rhombohedral Li4LaGe2 (R-3m) / r2SCAN+rVV10 / calculated E_gap: 0.00 eV